Calculated properties

G₀W₀@r2SCAN (with r2SCAN's spin-orbit coupling added) predicts that TlInO2(OH)2 (Pm) has a calculated direct QP gap (G₀W₀+SOC) of 2.36 eV and a calculated difference between the direct and fundamental band gaps (G0W0+SOC) of 0.00 eV.